Task: estimate the PBEsol result for tetragonal NbHf₄N₅ (I4/m).
Answer: average DOS within approximately ±0.2 eV of the Fermi level 0.257 states/eV per atom, shear modulus (VRH average) 169.6 GPa, VRH-averaged elastic modulus E 426.1 GPa, single-crystal elastic constant C11 598.6 GPa, single-crystal elastic constant C12 173.8 GPa and single-crystal elastic constant C13 102.7 GPa

Q: What does rev-vdW-DF2 give for monoclinic CoPS₃ (C2/m)?
A: The average DOS within approximately ±0.2 eV of the Fermi level is 0.430 states/eV per atom.